| crystal | case | functional | Bader charge of N (ground state) [e] |
|---|---|---|---|
| clean Cu(111) | N atom (bonded to 2 C and Zr; N-C 1.45 Å, N-Zr 2.08 Å) of intact adsorbed Zr(NMe2)4, surface coverage 0.67 nm⁻² | r2SCAN on r2SCAN+rVV10 geometries | -1.27 |